Simulation summary

When C$_3$Sn$_3$Si$_2$ (Cm, No. 8) is calculated with PET-MAD-S 1.6 (machine-learned potential), the V/N is 16.7 Å3/atom.

We ran r²SCAN+rVV10 on the (001) facet of VPbO$_3$Cl (Pnma, No. 62) (film 7.1 angstroms in thickness) and found that its valence band maximum below the vacuum level is 7.63 eV.